DFT results

PBEsol gives ZrN in P63/mmc a density of states within about 0.2 eV of the Fermi level of 0.263 states/eV per atom and a mean Fermi velocity of 4.719 10⁵ m/s.

r2SCAN+D3(BJ) gives rhombohedral RbKSeBr₃Cl₃ in R3m (remark: doubtful: the cell and its end members may not have kept one structure) an energy of mixing from K2SeBr3Cl3 and Rb2SeBr3Cl3 in the R-3m structure of 0.750 meV/atom.

PBE gives an oxygen substitutional on nitrogen (next to 1 Al, 2 Ga and 1 Sc) in monoclinic ScGaAl₂N₄ in Pm (under +1.6% of biaxial strain in the (001) plane ({10-10} on the underlying hexagonal axes), 25% O) a lattice constant a of 5.284 Å, a lattice constant b of 3.296 Å, a lattice constant c of 5.542 Å, a mean distance from the doped site to its 4 nearest neighbours of 2.012 Å and a change in volume per atom of -0.431 %.

LDA gives a cadmium substitutional on gallium in monoclinic In₃GaN₄ in Pm (1 in 4) a substitution energy of 3.07 eV.

LDA gives trigonal Mg₂CdZnO₄(112̄0) in P3m1 (8.2 Å film) an ionization energy of 5.91 eV.

PET-OMat-S (machine-learned potential) predicts that tetragonal BaAl₄(100) in I4/mmm (9.1 Å film) has a surface energy of 0.69 J/m2.

PBEsol gives orthorhombic TaW₃Si₈(010) in Cmmm (3.9 Å film) a density of states within about 0.2 eV of the Fermi level of 1.005 states/eV per atom.

PBEsol gives cubic Y₆Tl₂SiC in Fm3̄m a highest zone-centre vibration of the computed cell of 427.2 cm⁻¹.

PBE0 gives a neutral H interstitial in trigonal Se in P3221 (27-atom cell) (remark: doubtful) a net spin moment of the cell of 0.000 μB and a largest spin moment on one atom of 0.000 μB.

r2SCAN gives cubic yttrium trifluoride in Pm3̄m (remark: doubtful) a hole mass (harmonic mean over directions) of 4.331 m_e.

PBE+SOC predicts that the (100) surface of Nb2GeSe in Imm2 (5.2 Å film) has a work function of 4.23 eV.

LAK predicts that cubic gallium(III) arsenide has a calculated band gap of 1.42 eV. Experimentally, it has a band gap of 1.43 eV (sphalerite, at Γ).

MACE-MPA-0 (machine-learned potential) predicts that ReW3S4Se4 in R3m (remark: doubtful: it includes the strain energy of another functional's geometry) has a formation energy of -0.54 eV/atom.

r2SCAN gives a neutral zirconium-site vacancy in rhombohedral ZrTiNO in R3m (28-atom cell) a density of states within about 0.4 eV of the Fermi level of 0.353 states/eV per atom.

r2SCAN gives cubic LiRuIn₂(110) in Fm3̄m (9.1 Å film) (remark: doubtful: it includes the strain energy of another functional's geometry) a surface energy of 0.98 J/m2.

PBE gives tetragonal MoCu₂Al(110) in P4/mmm (7.9 Å film) a surface energy of 1.63 J/m2.